{"formula": "LaIr3Si7", "sg": "R-3c", "xc": "r2SCAN", "E_coh with spin-orbit coupling [eV atom⁻¹]": 5.75}
{"formula": "CaHfTeO6", "sg": "P-31c", "xc": "r2SCAN shifted to the HSE06 gap", "E_onset (direct absorption, α = 1/μm) [eV]": 5.36, "computed absorption edge offset above E_g [eV]": 0.37, "E_onset (direct absorption, α = 10/μm) [eV]": 5.90, "direct absorption coefficient at 589 nm [per μm]": 0.00, "η_max of an ideal 0.5 μm thick solar cell (direct transitions only) [%]": 0.0}